First-principles data

Task: estimate the r²SCAN result for LaY2RhPd2Al3 (Amm2).
Answer: volume per atom 20.4 Å³/atom

Q: What does PET-OMat-S (machine-learned potential) give for Rh<sub>4</sub>NiPt<sub>5</sub> (P3m1, no. 156) (remark: without LO-TO splitting)?
A: The maximum zone-center phonon frequency (no LO-TO splitting) is 249 cm^-1.